Computed values

DFT-PBEsol predicts that the (001) surface of Mg3MoN4 (C2/m) (12.1 Å film) has an E_vac − E_VBM of 4.2 eV.
DFT-r2SCAN predicts that La3Fe2Sn7 (P2/m) has a N(E) within ~0.4 eV of E_F of 0.574 states/eV per atom, a spin polarization ratio near the Fermi energy of -38.72 % and a maximum spin magnetic moment on a single atom of 2.125 Bohr magnetons.
DFT-r2SCAN predicts that the point defect P_Se in Cs2Pt3Se4 (Fmmm) (site fraction 1/16) has a substitution energy of 0.9 eV.
PET-OMAD-S (machine-learned potential) predicts that a Sc2SbS(11-20) slab (R3m) (t_film = 9.3 Å) has a specific surface energy of 1.1 J m-2.
DFT-HSE06 predicts that the (010) surface of TaVGe (Pnma) (6.8 Å film) has a N(E) within ~0.2 eV of E_F of 0.433 states/eV per atom.
HISS predicts that a CaNiGe(100) slab (P4/nmm) (t_film = 6.2 Å) has a N(E) within ~0.2 eV of E_F of 0.358 states/eV per atom.
DFT-r2SCAN predicts that the point defect Zn_Pt in PtPd3P (C2/m) (site fraction 1/6) has a substitution energy of -0.2 eV.
DFT (LDA) gives Mg4LaGa3 (P4/mmm) a N(E) within ~0.4 eV of E_F of 0.362 states/eV per atom.
DFT-r2SCAN gives Co4Pd3Pt3Ni2 (P1) a N(E) within ~0.4 eV of E_F of 0.834 states/eV per atom, a spin polarization ratio near the Fermi energy of -61.89 %, a maximum spin magnetic moment on a single atom of 2.179 Bohr magnetons and an enthalpy of mixing ΔH_mix from the Cm end members Co2Pd3Ni and Co2Pt3Ni of -15.11 meV per atom.
DFT-r2SCAN gives ordered Pt3Al0.25Ga0.75 (P-42m) a formation enthalpy of -0.5 eV per atom.
DFT-PBEsol predicts that Ga6P5As (P31m) has a calculated minimum vertical band gap of 1.164 eV.
DFT-PBEsol gives a (010) film of Ag5Cu (about 8 Å thick ({11-20} on the underlying hexagonal axes)) a work function of 4.3 eV.
r2SCAN+D3(BJ) gives the point defect Zr_In in thortveitite-type indium germanate (site fraction 1/6) a substitution energy of -3.9 eV.
MACE-MPA-0 (machine-learned potential) gives the point defect Nb_Co in Mn2CoAl (F-43m) (site fraction 1/8) a substitution energy of 1.2 eV.
PET-OMat-S (machine-learned potential) predicts that an In2GaAlTe4(100) slab (I-42m) (t_film = 16.6 Å) has a specific surface energy of 0.1 J m-2.
DD-RSH-CAM predicts that AgIn4AlTe8 (P-42m) has a calculated widest band gap in the vicinity of the Fermi level of 1.379 eV and a calculated E_LUMO − E_HOMO of 1.379 eV.
DFT-PBEsol predicts that a Mg4FeRh5(101) slab (P4/mmm) (t_film = 9.0 Å) has a specific surface energy of 2.1 J m-2.
rVV10 predicts that GeSi5 (Pmm2) has a calculated widest band gap in the vicinity of the Fermi level of 0.528 eV and a calculated E_LUMO − E_HOMO of 0.528 eV.
PET-OMat-S (machine-learned potential) predicts that a Ti3Au4(100) slab (I4/mmm) (t_film = 6.7 Å) has a specific surface energy of 1.7 J m-2.
DFT-r2SCAN predicts that a Rb2Co2NiS4(110) slab (Fmmm) (t_film = 7.3 Å) has a maximum spin magnetic moment on a single atom of 1.732 Bohr magnetons.
DFT-PBEsol predicts that the (10-11) surface of Nb6Mn7 (R-3m) (8.2 Å film) has a N(E) within ~0.2 eV of E_F of 1.331 states/eV per atom, a spin polarization ratio near the Fermi energy of 5.84 % and a maximum spin magnetic moment on a single atom of 3.254 Bohr magnetons.
rVV10 predicts that a two-dimensional crystal of TaPdNiTe3 (P21/m) (1 ML) has a formation enthalpy of -0.2 eV per atom.
DFT-r2SCAN gives a Cs3H2F(110) slab (I4/mmm) (t_film = 6.1 Å) an E_vac − E_VBM of 3.2 eV.
DFT-r2SCAN predicts that the point defect La_Sr in SrPt2Zn3 (P6/mmm) (site fraction 1/6) has a N(E) within ~0.4 eV of E_F of 0.368 states/eV per atom.